First-principles data

1. perovskite BaZrO<sub>3</sub> with 1 Y substituting for Zr and 1 H interstitial per 8 formula units, zero-stress geometry in P1, lowest-energy atomic arrangement found, axes chosen so that a<sub>pc</sub> ≤ b<sub>pc</sub> ≤ c<sub>pc</sub>: PBEsol on r2SCAN+rVV10 geometries (remark: not checked against measurements) average yttrium Born charge along a 4.45 e, mean yttrium dynamical effective charge along the b axis 3.92 e, average c-axis Born charge of yttrium 4.67 e, average oxygen Born charge along a -2.86 e, mean oxygen dynamical effective charge along the b axis -2.80 e, average c-axis Born charge of oxygen -2.88 e